Computed values

MoRu$_{2}$Nb$_{3}$ [Amm2, No. 38]; r²SCAN; near-Fermi-level density of states (DOS, window half-width ≈ 0.2 eV): 0.768 states/eV per atom; isotropically averaged Drude plasma energy: 4.973 eV; product of resistivity and electron mean free path, averaged over directions: 10.05 10⁻¹⁶ Ω m²
Ca2Ga2Se5 [P-3m1]; PET-MAD-S 1.6+D3(BJ) (machine-learned potential); enthalpy of formation: -1.38 eV per atom
Ag$_{2}$La$_{4}$O [I4/mmm, No. 139]; PBEsol; single-crystal elastic constant C33: 99.09 GPa; single-crystal elastic constant C44: 12.09 GPa; polycrystalline Poisson's ratio ν (Hill average): 0.363; longitudinal wave speed c$_{L}$ in a polycrystal: 3.591 km/s; speed of sound (shear waves, polycrystal): 1.665 km/s; Θ$_{D}$ (elastic): 187.5 K
In3Al4P4As3 [R3m], on the lattice of In3Ga4P4As3; HSE06; computed band gap E$_{g}$: 1.54 eV
Zn$_{3}$Ba [P4/mmm, No. 123]; HSE06; near-Fermi-level density of states (DOS, window half-width ≈ 0.2 eV): 0.549 states/eV per atom
Ru$_{2}$Mo$_{3}$Cr [R-3m, No. 166]; AM05 (remark: doubtful); near-Fermi-level density of states (DOS, window half-width ≈ 0.2 eV): 0.705 states/eV per atom
WZnAl2 [I-4m2], at 15 GPa; rMS-RPBEl; computed band gap E$_{g}$: 0.00 eV
ordered Pb$_{2}$ZnSe$_{0.5}$Te$_{2.5}$ [P3m1, No. 156]; r²SCAN (remark: doubtful: this method may have relaxed the cell to another structure than the given one); m$_{e}$*: 0.22 m₀
Al$_{2}$Ga$_{3}$BAs$_{6}$ [P3m1, No. 156], -0.8% (0001) biaxial strain; PET-OMAD-S (machine-learned potential); min. optical phonon freq. at Γ (imag. as negative): 38.17 cm⁻¹
Sn$_{4}$AsI$_{5}$ [C2/m, No. 12]; PBEsol; average volume per atom: 35.9 Å3/atom
HgSiF$_{6}$ [R-3, No. 148]; PBEsol+D3; Θ$_{D}$ (elastic): 282.2 K
SrAgP [P-6m2], on the lattice of SrPdP; r²SCAN; resistivity–mean free path product in the basal plane: 32.39 10⁻¹⁶ Ω m²; ρλ along the c-axis: 49.59 10⁻¹⁶ Ω m²
Al$_{2}$Zn$_{2}$Sr [I4/mmm, No. 139]; SevenNet-0 (machine-learned potential); bulk modulus B$_{0}$: 56 GPa
Ti6PtAl2 [P-62m]; r²SCAN; average volume per atom: 16.8 Å3/atom
Sc2GeS [R-3m]; HSE06; computed band gap E$_{g}$: 0.00 eV
VTiZr$_{4}$N$_{6}$ [P3m1, No. 156]; r2SCAN-L; computed band gap E$_{g}$: 0.00 eV
Ga2MoWO8F2 [P-4m2], +1.6% uniaxial strain along [100], other dimensions held; rev-vdW-DF2; computed band gap E$_{g}$: 3.24 eV
Al$_{2}$Ag$_{2}$La [I4/mmm, No. 139], +1.5% (110) biaxial strain; r²SCAN; a-axis length: 4.533 Å; unit-cell edge length c: 10.63 Å; mass density: 6.218 g/cm^3; mean nearest-neighbor separation: 2.777 Å; smallest first-neighbour distance of silver: 2.643 Å; largest Ag–ligand distance in the first coordination shell: 2.643 Å
Cu$_{5}$Ta [P-62m, No. 189]; r²SCAN; ρλ along the c-axis: 20.28 10⁻¹⁶ Ω m²
MgTe [R3m], at 1.5 GPa; PBEsol; min. optical phonon freq. at Γ (imag. as negative): 29.75 cm⁻¹; Tr(κ$_{L}$)/3 at room temperature: 5.083 W/m-K; lattice contribution to the thermal conductivity normal to the c axis at room temperature: 5.207 W/m-K; κ$_{ph}$ ∥ c at room temperature: 4.836 W/m-K; mean κ$_{lat}$ of the monoisotopic crystal at room temperature: 5.209 W/m-K
InMg$_{2}$ [P-62m, No. 189]; PBEsol+D3 (remark: doubtful); near-Fermi-level density of states (DOS, window half-width ≈ 0.2 eV): 0.338 states/eV per atom
Ag$_{5}$Au [P4/mmm, No. 123]; HSE06; near-Fermi-level density of states (DOS, window half-width ≈ 0.2 eV): 0.222 states/eV per atom
PNO [I2$_{1}$2$_{1}$2$_{1}$, No. 24], under uniaxial strain of +0.8% in the [100] direction; RS-DDH; computed band gap E$_{g}$: 8.17 eV
SrV2O6 [C2/m]; WC; hole effective mass m$_{h}$* harmonically averaged over directions: 1.551 m₀